Computed values

hydroxylated α-cristobalite SiO2(101) (single silanols, 4.9 OH/nm²), band of the O-H stretch of weakly hydrogen-bonded OH bonded to Si (3 modes per cell) at the reacting site before the step Mg-O-H* + HfCl4 → Mg-O-HfCl3* + HCl (earlier: MgCp2 binds at O-H and loses Cp as CpH, then H2O replaces the grafted group's Cp with OH, releasing CpH), cell area 1.6 nm²
functional: GGA-PBEsol
remark: other bonds also changed, which the equation doesn't show
mean length of the stretching bonds: 0.986 Å